clean monoclinic HfO2(001) surface, surface Hf atom (bonded to 6 O, and to O of the adsorbate; 1.2 Å below the adsorbate-free surface's top heavy atom) beside adsorbed atomic O, 0.95 nm⁻² coverage / r²SCAN on r²SCAN+rVV10 geometries (remark: the surface is metastable, as it has a lower form) / Hf Bader charge (ground state): 2.63 e / Bader charge on Hf in the core-hole state, including the charge of the hole: 2.77 e
α-Ge, Sb_Ge-v_Ge complex, at the measured lattice, charge -2, spin 1/2, about Cs symmetry, nucleus: Sb with 3 Ge at 2.64 to 2.65 Å, part of the defect, 3.37 Å from the atom with the most spin / HSE06 (remark: probably depends on the cell's size; the isotropic part lacks core polarization) / isotropic ¹²¹Sb hyperfine coupling constant: -35.5 MHz / ¹²¹Sb dipolar hyperfine coupling T (A∥ = a_iso + 2T): 0.95 MHz
fluorinated β-Ga2O3(010), with 11.6 F per nm², ligand transfer F* + SiBr(CH3)3 → Br* + SiF(CH3)3, which hands Br to a top Ga atom (originally bonded to 3 F and 2 O), 1.37 nm² cell / r²SCAN+rVV10 (remark: the surface is metastable, as it has a lower form) / difference in zero-point energy between the transition state and the adsorbed state (TS minus adsorbed): -0.01 eV / zero-point energy correction to the transition-state energy, relative to the separated reactants: -0.01 eV / zero-point energy correction to the pre-reaction adsorption energy: 0 eV
pristine GaN (10-10) facet, surface Ga atom (bonded to 3 N, and to O of the adsorbate; 0.1 Å below the adsorbate-free surface's top heavy atom) beside intact adsorbed hexafluoroacetylacetone (enol), 1.01 nm⁻² coverage / r²SCAN ΔSCF on r²SCAN+rVV10 geometries (remark: its lab check passed, but had no case like this; its calibration, in a metal, may not carry over; at best metastable, as a reacted form is lower) / Ga 2p3/2 BE (vs. E_vac of the adsorbate-free surface, one-point calibration to experiment): 1122.01 eV
a-In-Ga-O (cation ratio In:Ga = 3:1), O atom (of a hydroxyl; neighbours Ga at 2.00 Å (which has 6 O), In at 2.14 Å (6 O); H at 0.979 Å; 0.98 Å from the defect) at interstitial H (charge +1; as a hydroxyl; nearest metals Ga at 2.5 Å, In at 2.5 Å, Ga at 2.7 Å, In at 2.7 Å and Ga at 3.0 Å) / HSE06 on r²SCAN geometries (remark: such values missed their lab check; a learned potential made the glass; includes a lasting rearrangement of the glass; the sign means little, as η is near 1) / ¹⁷O quadrupolar coupling constant C_Q: 5.74 MHz / ηQ: 0.75
A-type La2O3, point defect Al_La / HSE06 / minimum Al–O interatomic distance in charge state +3: 1.77 Å / off-centre displacement of the Al atom at charge +3: 0.60 Å / minimum Al–O interatomic distance in charge state +2: 1.76 Å / off-centre displacement of the Al atom at charge +2: 0.62 Å / minimum Al–O interatomic distance in charge state 0: 1.79 Å / off-centre displacement of the Al atom at charge 0: 0.85 Å
SiI2N(CH3)2 adsorbate on the Si-terminated (021) surface of ZrSi2 (axis setting c < a < b) / rev-vdW-DF2 (remark: this method missed its lab check; some starts fell apart, so it may be short-lived) / formation energy, gas references CH4, NH3, SiH4, HI and H2: -1.61 eV
fluorinated bixbyite Y2O3(111) surface with 3.1 bridging F/nm², etch step *YF2 + *O + HF(g) + HF(g) → *YF2-F + *O-H + HF(g) (HF splitting its H-F bond over YF2 and O, with a second HF as the proton's relay), computational cell spanning 1.94 nm² in the surface plane / r²SCAN+rVV10 / slab HOMO energy vs. vacuum before the reaction step: -6.08 eV / vacuum-aligned LUMO level of the starting slab: -1.84 eV / highest occupied eigenvalue of the reacted slab, referenced to the vacuum level, with no gas-phase products present: -6.40 eV / lowest unoccupied energy level of the slab relative to vacuum after the reaction step and removal of any gaseous product: -2.15 eV
amorphous In-Ga oxide (In:Ga = 1:5), O atom (bonded to 3 Ga; 2.74 Å from the defect) at interstitial H (charge -1; as a hydroxyl; nearest metals Ga at 2.2 Å, In at 2.6 Å, Ga at 2.8 Å, Ga at 2.8 Å and Ga at 3.1 Å) / HSE06 on r²SCAN geometries (remark: such values missed their lab check; a learned potential made the glass; metals trap two of the electrons, and in HSE06 such forms are almost never as stable as charge +1; includes a lasting rearrangement of the glass) / ¹⁷O quadrupolar coupling constant C_Q: 5.74 MHz
Si(001)-(2×1)-Br surface, neutral In atom on Si's site, cell cross-section 2.36 nm² parallel to the surface / HSE06-D3(BJ)//r²SCAN+rVV10 (remark: r2SCAN+rVV10 missed its lab check; its electronic state is in doubt) / energy of the atom in the outermost layer relative to the ninth layer: -0.65 eV / segregation energy from layer 9 to layer 2, negative if favorable: -0.16 eV / E_seg(9→3), inter-row site, negative = favourable: -0.29 eV / segregation energy from the ninth to the third atomic layer (under a dimer row), negative if favourable: 0.14 eV / segregation energy from the ninth to the fourth atomic layer (between the dimer rows), negative if favourable: -0.21 eV / segregation energy from the ninth to the fourth atomic layer (under a dimer row), negative if favourable: 0.15 eV
solid Gd(C13H32N3Si2)2(C6H16NSi) (C13H32N3Si2 has SMILES CC(C)N=C([N-]C(C)C)N([Si](C)(C)C)[Si](C)(C)C, C6H16NSi has SMILES CC(C)[N-][Si](C)(C)C), hypothetical molecular crystal built by substitution into the Ce analogue's structure, P21/c, 4 f.u. per primitive cell / rev-vdW-DF2 / ⟨Gd–N⟩: 2.372 Å / nearest H–H distance between neighbouring molecules: 1.98 Å / shortest C···H contact between neighbouring molecules: 2.81 Å / nearest C–C distance between neighbouring molecules: 3.61 Å
a-Ga-Zn-O (cation ratio Ga:Zn = 1:5), O atom (neighbours Zn at 1.85 Å (which has 3 O), Zn at 1.94 Å (4 O), Zn at 1.95 Å (4 O)), quenched structure 1, no defects, broadening of 1 eV, energy axis shifted so the ZnO peak matches experiment / r²SCAN with a full core hole (remark: not checked against measurements; a learned potential made the glass) / absolute height of the 1st of 5 peaks in the oxygen K-edge absorption spectrum: 1.02 Mb / O K-edge absorption cross section at the 2nd of 5 peaks: 0.57 Mb / O K-edge absorption cross section at the 3rd of 5 peaks: 0.59 Mb / peak absorption cross section σ_peak at the oxygen K edge (4th peak out of 5): 0.47 Mb / peak absorption cross section σ_peak at the oxygen K edge (5th peak out of 5): 0.39 Mb
Si–N bond cleavage in SiF3-NHBH2 (a cluster model of SiBN) by HF together with H3O⁺ in aqueous solution, associative mechanism, 3 additional explicit waters, preformed etchant complex at 1 mol/L / ωB97M-V/SMD//B3LYP-D4 (remark: this method missed its lab check; ωB97M-V's Si-N barriers are far below those from measured etch rates) / contribution of the gas-phase electronic energy to Δ‡G at T = 25 °C: 29.5 kJ/mol / implicit solvation contribution to the free energy barrier at 25 °C: -41.0 kJ/mol / zero-point correction to the Gibbs free energy barrier at 25 °C: 12.3 kJ/mol / thermal enthalpy correction to ΔG‡ (excluding ZPE) at 25 °C: -1.1 kJ/mol / activation entropy term −TΔS‡ at 25 °C: 56.9 kJ/mol
interstitial O defect in the near-interface region of a SiO2/4H-SiC(1-100) stack, 5.5 Å into the 4H-SiC from interface 2, bonded to 1 C + 1 Si at charge 0, bonded to 4 Si at charge -2, Fermi level at the VBM of 4H-SiC, against O2 molecules / HSE06 (remark: one site in one model; its depth differs with its charge; not checked against measurements) / defect formation energy E_f for q = -2: 6.32 eV
bare β-Mo2N(001), etch step HF(g) → F (on 1 Mo) + H (on 1 N) (HF splitting its H-F bond, starting over Mo and N), 1.44 nm² cell / r²SCAN+rVV10 (remark: its electronic state is in doubt; r2SCAN+rVV10's magnetism here may be an artefact; the surface is metastable, as it has a lower form) / difference in zero-point energy between the transition state and the adsorbed state (TS minus adsorbed): -0.09 eV / zero-point energy correction to the transition-state energy, relative to the separated reactants: -0.04 eV / zero-point energy correction to the pre-reaction adsorption energy: 0.05 eV / ΔZPE of reaction (separated reactants → product): 0.11 eV
tetragonal Ru2Al3 (space group I4/mmm, #139), vacancy-mediated Sb diffusion, on the Al sublattice, in a pair with one Al vacancy / optB86b-vdW on r²SCAN geometries (remark: not checked against measurements) / solute–vacancy binding energy (positive = attractive): 0.68 eV
amorphous In-Ga-Zn oxide (In:Ga:Zn = 1:2:1), Zn atom (bonded to 4 O; to 5 O without the defect; 2.38 Å from the defect) at interstitial H (charge -1; as a hydroxyl; nearest metals Zn at 2.3 Å, Zn at 2.4 Å, Ga at 2.6 Å, Zn at 2.8 Å and Ga at 3.1 Å) / r²SCAN (remark: not checked against measurements; a learned potential made the glass; metals trap two of the electrons, and in HSE06 such forms are almost never as stable as charge +1; without the cell's charged background, about 0.2 eV higher per unit of positive charge; with the core hole its sign may differ) / initial-state Zn 1s core-level binding energy shift relative to the Zn average in the defect-free film: 0.06 eV / Zn 1s BE shift (initial state only, same atom, defective minus pristine): -0.29 eV
reaction SiH2Cl2* → SiH2Cl* + Cl* on Si-terminated MnP-type RhSi(011) (axes b < a < c) precovered with 4.4 CH2CHCH2 per nm², 1.58 nm² of surface per periodic cell / harmonic transition-state theory on RPBE//rev-vdW-DF2 (remark: the barrier may be too high, as the path starts above the reactants' lowest state; the layer rearranges into a higher form than its reference, and a lower one may exist; the reactant is unbound in this method, so this means little) / decadic logarithm of the forward rate coefficient in s⁻¹ at 200 °C: -28.4 / decadic logarithm of the forward rate coefficient in s⁻¹ at 300 °C: -21.5 / decadic logarithm of the forward rate coefficient in s⁻¹ at 400 °C: -16.6
OH-functionalized amorphous SiO2 (4.1 groups/nm²), reaction (O)2SiH(NMe2)* + H2O → (O)2SiH(OH)* + HNMe2 (co-reactant's ligand exchange; following O-H* + SiH(NMe2)3 → O-SiH(NMe2)2* + HNMe2 and then O-H* + O-SiH(NMe2)2* → (O)2SiH(NMe2)* + HNMe2; the grafted Si is bonded to two O of the surface), calculated in a cell of 1.45 square nanometers / r²SCAN+rVV10 (remark: one patch of a glass that a learned potential made) / position of the slab's highest filled level on the vacuum scale following the reaction and release of any volatile product: -8.51 eV / slab LUMO energy relative to vacuum after the reaction step (any gaseous product removed): -2.05 eV / reaction-induced change in the cell's outward surface dipole, with any gaseous byproduct removed, relative to the surface before the step: -0.41 e Å
hexagonal VN (space group P-6m2, #187), vacancy-mediated Rh diffusion, substituting for V, as a complex with a vacant V site / PBEsol on r²SCAN geometries (remark: not checked against measurements) / solute–vacancy binding energy (positive = attractive): 0.73 eV
bare Si0.5Ge0.5(100), with buckled dimers (p(2×2)), surface Si atom (bonded to Si and 2 Ge, and to Cl of the adsorbate; 0.7 Å below the adsorbate-free surface's top heavy atom) beside intact adsorbed ZrCl4, coverage 0.82 per nm² / r²SCAN ΔSCF on r²SCAN+rVV10 geometries (remark: its lab check passed, but had no case like this; one random arrangement of the alloy) / Si 2p3/2 BE (vs. E_vac of the adsorbate-free surface, one-point calibration to experiment): 104.88 eV / Si 2p3/2 relative binding energy (substrate line set to zero): 0.67 eV / initial-state contribution to the Si 2p3/2 core-level shift relative to the substrate peak: 0.59 eV / relaxation contribution to the Si 2p3/2 chemical shift with respect to the substrate peak: 0.08 eV
ordinary Ga–O bond near the interface between the HfO2 film and the GaN(0001) surface, 0.0 Å into the GaN from interface 1, the Ga face, (0001), of GaN against HfO2, total charge 0, reaction: among the atoms of Ga-O + H2, a step that breaks O-Hf, O-Hf, Hf-O, Hf-O, Hf-H, Hf-O, O-Hf and H-H and forms O-H, O-Hf, Hf-O, O-Hf, Hf-O, Hf-O, Hf-H and Hf-O / RPBE (remark: one path at one site in one model; a more direct path may be much lower; may include a change elsewhere in the stack; the top is that of the reactants' approach, before the bond breaks; not checked against measurements) / relative energy of the transition state (zero: separated neutral site and H2 gas molecule): 1.53 eV
hydroxylated anatase TiO2(001) slab with 4.7 terminally bound OH per nm² of surface, surface Ti atom (bonded to 5 O, and to O of the adsorbate; 1.5 Å below the adsorbate-free surface's top heavy atom) beside intact adsorbed BuPO3H2, 0.78 nm⁻² coverage / HSE06 ΔSCF on r²SCAN+rVV10 geometries (remark: its lab check passed, but had no case like this; the real surface's full reconstruction is left out; less sure for a transition metal in a compound) / Ti 2p3/2 relative binding energy (substrate line set to zero): 0.15 eV
amorphous In-Ga-Zn oxide (In:Ga:Zn = 4:1:1), O atom (bonded to 3 In and 1 Zn; 3.43 Å from the defect) at an O vacancy holding one H (charge +1; as H on metal; the missing O was bonded to 3 In; nearest metals In at 2.1 Å, In at 2.2 Å, In at 2.2 Å, In at 3.0 Å and In at 3.5 Å) / r²SCAN (remark: such values missed their lab check; a learned potential made the glass) / ¹⁷O quadrupolar coupling constant C_Q: -3.03 MHz / ηQ: 0.81
Sc(CH3NCH2)(N(CH3)2) adsorbed on Sc/Si-terminated ScSi(010) (axes c < a < b) / RPBE//rev-vdW-DF2 (remark: the same calculation in rev-vdW-DF2 missed its lab check) / E_form using solid Sc and CH4, NH3 and H2 gases as references: 3.05 eV
gaseous MoFCl2, name: dichlorofluoromolybdenum / binary-encounter-Bethe (BEB) theory on G0W0 levels//ωB97X-D3(BJ) (remark: not checked against measurements) / maximum total electron-impact ionization cross section: 12.7 Å² / electron kinetic energy at the ionisation cross-section peak (E_peak): 76 eV
gaseous S(NEt2)2, name: bis(diethylamido)sulfur / G0W0@ωB97X-D3(BJ)//ωB97X-D3(BJ) / ionization energy of occupied level 13, counted from the highest, degenerate levels grouped: 15.2 eV / ionization energy of occupied level 14, counted from the highest, degenerate levels grouped: 15.9 eV / ionization energy of occupied level 15, counted from the highest, degenerate levels grouped: 16.4 eV / ionization energy of occupied level 16, counted from the highest, degenerate levels grouped: 18.0 eV / ionization energy of occupied level 17, counted from the highest, degenerate levels grouped: 19.6 eV
β-Si3N4(0001) terminated with 6.0 NH2/nm² and 6.0 NH/nm², etch step (*N)2(*NH)SiF + HF(g) + NH3(g) → (*N)(*NH)SiF2 + *NH + NH3(g) (HF breaking the Si-N back bond (to *N), with NH3 as the proton's relay), simulation cell with a 1.50 nm² cross-section parallel to the surface / ωB97M-V//r²SCAN+rVV10 (remark: r2SCAN+rVV10 missed its lab check on barriers; a higher saddle may lie on the way; the saddle covers only a later part of the step) / activation energy from the adsorbed state: 1.17 eV / ETS − E_separated reactants: 0.11 eV
wurtzite ZnO (space group P63mc, #186), Ga_Zn-N_O complex, charge +1, spin 1/2, about Cs symmetry, nucleus: O with 4 Zn at 1.94 to 2.03 Å, 3.16 Å from the atom with the most spin / HSE06 / atomic p spin population ρp (PAW sphere): 0.046 electrons
amorphous In-Ga-Zn oxide (In:Ga:Zn = 2:3:1), O atom (neighbours Zn at 1.97 Å (which has 4 O), Zn at 2.05 Å (6 O), In at 2.08 Å (6 O), In at 2.09 Å (5 O)), defect-free, quenched sample 1, 1 eV broadening, energy scale calibrated to ZnO's measured peak / r²SCAN with half a core hole (remark: not checked against measurements; a learned potential made the glass) / absolute height of the 1st of 3 peaks in the oxygen K-edge absorption spectrum: 1.13 Mb / O K-edge absorption cross section at the 2nd of 3 peaks: 1.09 Mb / O K-edge absorption cross section at the 3rd of 3 peaks: 0.40 Mb
CHCHCCHO adsorbed on the Ir (100) facet / r²SCAN+rVV10//rev-vdW-DF2 (remark: the same calculation in rev-vdW-DF2 missed its lab check) / formation energy relative to CH4(g), H2O(g) and H2(g): 3.20 eV
1L In2SSe2 (α-In2Se3 prototype, bottom→top Se-In-S-In-Se), relaxed from polar initial positions, fourfold metal on the lower side, sixfold on the upper / HSE06 on r²SCAN+rVV10 geometries (remark: not checked against measurements) / valence band maximum at the Γ point with respect to the top-surface vacuum level: -7.000 eV / zone-center conduction-band minimum (CBM) measured from the upper-surface vacuum level: -5.358 eV